Calculated properties

optB88-vdW//rev-vdW-DF2 run on HCOOH on Cl-precovered Ir(111) (7.8 Cl/nm²), 1.03 nm² cell (remark: the same calculation in rev-vdW-DF2 missed its lab check on clean surfaces; the search may have missed a lower arrangement of the layer) finished: adsorption energy (negative if bound) = -0.36 eV
HSE06 on r²SCAN geometries run on interstitially incorporated Zn in H-containing amorphous SiBCN (8% H), charge +2, Fermi level at mid-gap, mean over cells' lowest sites (remark: not checked against measurements; the glass is a bond-switching model; charge or spin leaves the guest in some cells; the guest binds to a flaw of the glass in some cells; the glass settled further in some cells) finished: solution energy (against a free Zn atom) = -0.34 eV
optB88-vdW//rev-vdW-DF2 run on reaction Ni(tmeda)Cl2* → Ni(CH3N(CH3)CH2CHN(CH3)CH3)Cl2* + H* on Al/Ni-terminated NiAl(110) precovered with 21.9 Ni per nm², 1.64 nm² cell, tmeda: tetramethylethylenediamine (remark: the same calculation in rev-vdW-DF2 missed its lab check on clean surfaces' barriers; the program warned about an electronic state; an adsorbed state may be short-lived; the barrier may be too low, as DFT didn't follow the whole path) finished: activation barrier from the adsorbed reactant = 1.34 eV
r²SCAN+rVV10//rev-vdW-DF2 run on surface step Zn(C2H5)(acac)* → Zn(C2H5)* + acac* on the Pt(111) surface, acac: acetylacetonate (remark: the same calculation in rev-vdW-DF2 missed its lab check; a bond is so stretched that an adsorbate may be little more than its pieces; a pose with a barely broken bond is lower) finished: activation barrier from the adsorbed reactant = 0.91 eV
ωB97M-V//ωB97X-D3(BJ) run on prereaction complex for gas-phase formation of Mo(CH3O)2Cl2 and HCl from Mo(CH3O)Cl3 and CH3OH by protonolysis, triplet (remark: not checked against measurements) finished: enthalpy at 298 K relative to the separated reactants = -91.6 kJ/mol
rev-vdW-DF2 run on low-cristobalite SiO2(101) (single-silanol coverage: 4.9 nm⁻²), band of the Si-O stretch of O bonded to Ga and Si (one mode per cell) at the reacting site after the step O-SiMe3* + GaMe3 → O-GaMe2* + SiMe4 (earlier: SiMe3(NMe2) binds at O-H and loses NMe2 as HNMe2), 1.6 nm² cell (remark: not checked against measurements; the product may have lower forms) finished: infrared intensity (per cell, field normal to the surface) = 160 km/mol
r²SCAN ΔSCF run on amorphous In-Ga oxide (In:Ga = 1:2), O atom (of a hydroxyl; neighbours Ga at 1.97 Å (which has 4 O), Ga at 1.98 Å (5 O), In at 2.42 Å (6 O); H at 0.998 Å; 1.0 Å from the defect) at interstitial H (charge -1; as a hydroxyl; nearest metals Ga at 2.3 Å, Ga at 2.5 Å, Ga at 2.5 Å, Ga at 2.6 Å and In at 3.0 Å) (remark: a learned potential made the glass; metals trap two of the electrons, and in HSE06 such forms are almost never as stable as charge +1; includes a lasting rearrangement of the glass; without the cell's charged background, about 0.2 eV higher per unit of positive charge) finished: core-level O 1s binding-energy shift (relative to its element's mean in the defect-free film) = 2.13 eV
DFT (PBEsol) run on bare Ru(0001), band of the symmetric C-H stretch of CH3 bonded to C (one mode per cell) at the reacting site after the step AlMe2(OiPr) → AlMe(OiPr)* + Me*, 1.0 nm² cell (remark: the product may have lower forms) finished: mean length of the stretching bonds = 1.103 Å
harmonic transition-state theory on r²SCAN+rVV10//rev-vdW-DF2 run on P loss from adsorbed MoP(PF3)4 to give Mo(PF3)4* and P* on β-Mo2N(001) with Mo/N termination (remark: the same calculation in rev-vdW-DF2 missed its lab check on barriers; a pose with a barely broken bond is lower; only an estimate, as no saddle converged) finished: log10 of the forward rate constant in s⁻¹ (200 °C) = 12.4, log10 of the forward rate constant in s⁻¹ (300 °C) = 12.4, log10 of the forward rate constant in s⁻¹ (400 °C) = 12.4
PBEsol on r²SCAN geometries run on molybdenum interstitial in amorphous Sc2O3, charge +4, Fermi level at mid-gap, mean over cells' lowest sites (remark: not checked against measurements; a learned potential made the glass) finished: solution energy (against bulk Mo) = -0.53 eV, solution energy (against a free Mo atom) = -7.65 eV
DFT (r2SCAN) run on O dangling bond (backed by one Ge) with added H near the interface of GeO2 on Ge(110), 1.6 Å into the amorphous GeO2 from interface 1 (remark: one site in one model; the defect moves or rebonds away from this site; its rebonding leaves an atom further out short of a bond; a lower structure may be missing; not checked against measurements) finished: binding energy (positive if bound) relative to interstitial H 5.6 Å into the amorphous GeO2 (Fermi level at the VBM of Ge) = 1.58 eV, binding energy (positive if bound) relative to interstitial H 5.6 Å into the amorphous GeO2 (Fermi level at mid-gap of Ge) = 1.71 eV, binding energy (positive if bound) relative to interstitial H 5.6 Å into the amorphous GeO2 (Fermi level at the CBM of Ge) = 1.85 eV
one-shot HSE06 on r²SCAN+rVV10 orbitals and geometries run on polar o-phase (Pca21) ZrO2 (001) film with 6 layers of metal ions and vacuum on both sides, polar axis c, 1×2 cell, with 2 × (OH⁻ added on the positive face and H⁺ added on the negative face), doped with 1 Hf for Zr per 53 Å² cell, dopants in the outermost cation layer at the polarization's negative face (remark: not checked against measurements; sensitive to the arrangement of H; the k-mesh can miss a band edge) finished: ionisation energy (polarization's positive face) = 7.55 eV, ionisation energy (polarization's negative face) = 6.65 eV, electron affinity (polarization's positive face) = 2.22 eV, electron affinity (polarization's negative face) = 1.31 eV, theoretical band gap (counting any surface states) = 5.3 eV
HISS run on monoclinic ZrO2 in P21/c, interstitial N, net spin 0 μB at charge +1 and 1 μB at charge 0, in a metastable form at charge +1 (remark: a lower electronic state was found; one charge is never the lowest (negative U); one vibration describes it poorly; such values missed their lab check) finished: Huang Rhys factor (charge +1, from the geometry of charge 0) = 43, effective phonon energy (charge +1, along the +1/0 configuration coordinate) = 52 meV, effective phonon energy (charge 0, along the +1/0 configuration coordinate) = 37 meV
PBEsol ΔSCF on r²SCAN+rVV10 geometries run on hydroxylated monoclinic HfO2(-111), with 2.3 terminal OH and 2.3 bridging OH per nm², surface Hf atom (bonded to 6 O, and to N of the adsorbate; 1.5 Å below the adsorbate-free surface's top heavy atom; one of 2 alike) beside intact adsorbed Al(NMe2)3, coverage 0.76 per nm² (remark: its lab check passed, but had no case like this; less sure, as electrons probably drifted into a level that the hole pulls down; less sure for a transition metal in a compound) finished: core-level Hf 4f7/2 binding-energy shift (relative to the substrate's own line) = 0.03 eV
PW6B95-D3(BJ)//ωB97X-D3(BJ) run on the gas-phase oxidative addition Mo(EtCp)2 + H2O → MoH(EtCp)2(OH) (remark: the same calculation in ωB97M-V missed its lab check on activation energies) finished: activation enthalpy at 298 K (from separated reactants, singlet path) = 44.4 kJ/mol
PBEsol ΔSCF on r²SCAN geometries run on wurtzite GaN in #186, (Cd_Ga + Ga_i) complex, charge 0, atom: Ga with 3 N at 1.93 to 2.07 Å, 5 Ga at 2.27 to 2.59 Å and 1 Cd at 2.71 Å, part of the defect (remark: such values missed their lab check, which had only other elements) finished: core-level Ga 2p binding-energy shift (relative to the perfect crystal) = 0.08 eV
hybrid DFT (HSE06) run on interstitial hydrogen near the interface between amorphous Al2O3 and the underlying amorphous Si3N4, 3.8 Å into the amorphous Si3N4 from interface 2, bonded to 1 N at charge +1, bonded to 1 Si at charge -1 (remark: one site in one model; its rebonding leaves an atom further out short of a bond; the H stays a proton, with its electrons on the stack's own atoms) finished: net spin moment (charge state 0) = 1 μB, length of the H atom's shortest bond, to N (charge state 0) = 1.008 Å, intrinsic atomic orbital (IAO) charge of the H atom (charge state 0) = 0.32 e, largest Hirshfeld spin of one atom, on Si (charge state 0) = 0.51 μB
ωB97M-V//ωB97X-D3(BJ) run on the gas-phase dissociative ionization e⁻ + La(NHMe)3 → La(NHMe)2⁺ (rearranged) + NHMe + 2 e⁻ (remark: not checked against measurements) finished: thermochemical threshold energy at 0 K = 8.31 eV
HSE06 ΔSCF run on Si3N4 capped with SiO2, Si atom (bonded to 1 O at 1.62 Å and 3 N at 1.75 to 1.77 Å; 3.6 Å from the defect's centre; 1.6 Å into the amorphous Si3N4 from the interface) at an N vacancy with added Cl (charge 0; 1.9 Å into the amorphous SiO2 from the interface) in a stack (remark: atoms' shifts narrowly missed their lab check; one small model of the interface; atoms move off their sites; the frozen core made Si's shifts 12% too large in test molecules) finished: core-level Si 2p binding-energy shift (relative to the mean line inside the amorphous Si3N4 without the defect) = 0.88 eV
harmonic transition-state theory on rev-vdW-DF2 run on dissociation of WOF4* into WOF3* and F* on the Si-terminated (112) surface of tetragonal WSi2 precovered with 14.5 F atoms/nm², 1.24 nm² cell (remark: this method missed its lab check on clean surfaces' barriers; the layer has a lower arrangement that the search missed; the surface itself rearranges; the layer rearranges into a higher form than its reference, and a lower one may exist; may include a further rebuilding of the surface; may be too fast, as any rise to the separated fragments isn't counted) finished: log10 of the reaction probability per collision from the gas (300 °C, if the layer doesn't block it) = -17.8
DFT (r2SCAN) run on SiC in #216, B_Si at the Si core of the Lomer edge dislocation, Burgers vector 1/2⟨110⟩, line along ⟨110⟩, glide plane (001), core structure: 5/7 ring, one defect per 12.3 Å of line (remark: not checked against measurements; the crystal between the cell's cores is strongly sheared) finished: transition level above the bulk valence band (+1/0, at the core) = 0.81 eV, transition level above the bulk valence band (0/-1, at the core) = 0.86 eV, transition level above the bulk valence band (+1/0, in the bulk) = 0.01 eV, transition level above the bulk valence band (0/-1, in the bulk) = 0.13 eV
DFT (r2SCAN) run on Si-I, (B_Si + Mn_i) complex, charge 0, Cs but nearly C3v symmetry, atom: the defect's B, with 4 Si and 1 Mn as neighbours finished: on-site force constant (stiffest axis, with all other atoms held) = 15.5 eV/Å², on-site force constant (middle axis, with all other atoms held) = 9.25 eV/Å², on-site force constant (softest axis, with all other atoms held) = 9.00 eV/Å²
LAK on r²SCAN geometries run on amorphous In-Ga-Zn oxide (In:Ga:Zn = 1:3:6), In atom (bonded to 4 O; 2.79 Å from the defect) at interstitial H (charge +1; as a hydroxyl; nearest metals Zn at 2.5 Å, Ga at 2.7 Å, In at 2.8 Å, Zn at 3.0 Å and Zn at 3.1 Å) (remark: such values missed their lab check, which had only other elements; a learned potential made the glass) finished: quadrupole coupling C_Q of ¹¹⁵In = -146 MHz
DFT (r2SCAN) run on Ti5Si3 in P63/mcm, interstitial H, most stable site, H next to 6 Ti (remark: rough, from a coarse k-mesh) finished: relaxation volume = -0.5 Å³